[HISS] MgYPt4Al2, (11-20) film, about 9 Å thick, orientation given in the ordered crystal's axes, with cadmium in place of the outermost magnesium: WF = 4.50 eV
[r²SCAN+SOC] YHfN2(11-20) [R-3m], thickness t = 9.8 Å: WF = 2.84 eV
[HISS] Y3IrPd2Al3(10-10) [P-62m], thickness t = 12.1 Å: WF = 3.04 eV
[vdW-DF3-opt2] YAuCuSi2, (100) film, about 10 Å thick, with Pd for the outermost Au: WF = 4.50 eV
[HSE06] MgLaCu2Ga2(10-10) [P-3m1], thickness t = 11.0 Å: WF = 4.15 eV
[LDA] V11Co [Immm], (001) surface, 18.4 Å film: WF = 5.14 eV
[r²SCAN] Ti2Nb3Ru5(100) [C2/m], thickness t = 6.5 Å: WF = 3.80 eV
[WC] SrMg5Pd2 [Immm], (010) surface, 12.2 Å film: WF = 2.63 eV
[r²SCAN] HfAuN [I4/mmm], (100) surface, 5.8 Å film: WF = 3.96 eV
[GAM] Ag6Al, (101) film, thickness ≈ 9 Å, indexed as {771} in the underlying cubic cell: WF = 4.05 eV
[HSE06] Hf2RuZn [P4/mmm], (110) surface, 13.6 Å film: WF = 4.36 eV
[GGA-PBEsol] Pt2NiSi4 [R-3m], (11-20) surface, 5.7 Å film: WF = 4.91 eV
[GGA-PBEsol] L21 TiFe2Ga(110), thickness t = 4.1 Å (remark: doubtful): WF = 4.18 eV
[HISS] Cu5Zn2Al, (100) film, about 7 Å thick ({110} on the underlying tetragonal axes): WF = 4.34 eV
[r²SCAN] Pd2AsSe [P21/c], (001) surface, 8.5 Å film: WF = 5.09 eV
[r²SCAN] LaY5Al4(101) [P4/mmm], thickness t = 10.5 Å: WF = 3.53 eV
[LDA] Zr2Pd4ZnAl(10-10) [P-3m1], thickness t = 7.4 Å: WF = 4.22 eV
[GGA-PBEsol] TiVAl2(110) [P4/mmm], thickness t = 3.8 Å: WF = 4.17 eV
[GGA-PBEsol] HfTi2Te6, vanadium-on-Ti substitution in a sheet, sublattice concentration 1/8: WF = 4.86 eV
[HSE06] MgYAuCu, (110) film, thickness ≈ 7 Å, Ag substituted for the outermost Au: WF = 3.32 eV
[GGA-PBEsol] YCo2P2(100) [P4/nmm], thickness t = 7.7 Å: WF = 4.14 eV
[r²SCAN+D3(BJ)] SrAuP(100) [I41md], thickness t = 10.7 Å: WF = 3.28 eV
[r²SCAN] Y2PtIn [P4/mmm], (110) surface, 5.0 Å film: WF = 3.26 eV
[N12] CaLa2Zn(001) [Immm], thickness t = 18.4 Å: WF = 2.27 eV
[vdW-DF3-opt2] Sr3Pd2Ge4, (110) film, about 8 Å thick (on the ordered crystal's own axes): WF = 3.66 eV
[HISS] AgCuAu2Sn2 [Cmme], (110) surface, 8.0 Å film: WF = 4.58 eV
[HSE06] Fe5Ga(100) [C2/m], thickness t = 10.4 Å: WF = 3.76 eV
[HSE12s] Cr2Al3(110) [P4132], thickness t = 9.1 Å: WF = 4.20 eV
[HSEsol] Zr4NbC4, (001) film, about 9 Å thick (on the ordered crystal's own axes), with Si for the outermost C: WF = 4.55 eV
[HSE06] HfZr5In6(001) [Immm], thickness t = 19.8 Å: WF = 3.91 eV
[optB86b-vdW] Cu2In2Sb(100) [C2/m], thickness t = 8.6 Å: WF = 4.14 eV
[GGA-PBEsol] MgSc3Pd2 [P4/mmm], (110) surface, 9.5 Å film: WF = 3.64 eV